Simulation summary

Formula & Method & Result \\
\hline
O/Rh(111) (ε = +3.5%) & the mean of r2SCAN and BEEF-vdW & adsorption energy of atomic oxygen at 1/4 monolayer coverage -2.10 eV; incremental adsorption energy of O from 1/4 to 1/2 ML coverage -1.67 eV; O adsorption energy (θ = 1/2 → 1 ML) -1.20 eV; energy of interchanging the first and second layers of the O-covered surface 0.00 eV per atom \\
atomic oxygen on the Re(0001) surface & r2SCAN (our DFT code, four layers) & adsorption energy of atomic oxygen at 1/4 monolayer coverage -3.84 eV; incremental adsorption energy of O from 1/4 to 1/2 ML coverage -3.72 eV; O adsorption energy (θ = 1/2 → 1 ML) -3.30 eV; adsorbate-induced work function change at 1/4 ML 0.10 eV; ν$_⊥$(O) at 1/4 ML 540 cm^-1 \\
oxygen on Os(0001) at +10% strain & r2SCAN (our DFT code) & adsorption energy of atomic oxygen at 1/4 monolayer coverage -3.43 eV; ν$_⊥$(O) at 1/4 ML 373 cm^-1 \\
O/Sc(0001) (ε = -2%) & PET-MAD (a learned potential) & adsorption energy of atomic oxygen at 1/4 monolayer coverage -7.54 eV; incremental adsorption energy of O from 1/4 to 1/2 ML coverage -7.17 eV; O adsorption energy (θ = 1/2 → 1 ML) -7.17 eV; ν$_⊥$(O) at 1/4 ML 408 cm^-1 \\
atomic oxygen on the Mo(110) surface & BEEF-vdW (Quantum ESPRESSO) & adsorption energy of atomic oxygen at 1/4 monolayer coverage -4.04 eV; incremental adsorption energy of O from 1/4 to 1/2 ML coverage -3.84 eV; O adsorption energy (θ = 1/2 → 1 ML) -3.26 eV; adsorbate-induced work function change at 1/4 ML 0.17 eV; ν$_⊥$(O) at 1/4 ML 477 cm^-1 \\
oxygen on a monolayer of Al on Rh(111) at +0.7% strain & the mean of r2SCAN and BEEF-vdW & adsorption energy of atomic oxygen at 1/4 monolayer coverage -4.73 eV; incremental adsorption energy of O from 1/4 to 1/2 ML coverage -4.63 eV; O adsorption energy (θ = 1/2 → 1 ML) -4.82 eV; adsorbate-induced work function change at 1/4 ML 0.27 eV; ν$_⊥$(O) at 1/4 ML 479 cm^-1; energy of interchanging the first and second layers of the O-covered surface 0.97 eV per atom \\
atomic oxygen on the Au(111) surface & HSE06 (our DFT code, free layers: 2, k points: 12, layers: 4, vacuum ang: 18) & adsorption energy of atomic oxygen at 1/4 monolayer coverage 0.396 eV; adsorbate-induced work function change at 1/4 ML 0.73 eV \\
atomic oxygen on the Nb(110) surface & the mean of r2SCAN and BEEF-vdW & adsorption energy of atomic oxygen at 1/4 monolayer coverage -4.78 eV; incremental adsorption energy of O from 1/4 to 1/2 ML coverage -4.58 eV; O adsorption energy (θ = 1/2 → 1 ML) -3.86 eV; adsorbate-induced work function change at 1/4 ML -0.08 eV; ν$_⊥$(O) at 1/4 ML 465 cm^-1; energy of interchanging the first and second layers of the O-covered surface 0.00 eV per atom \\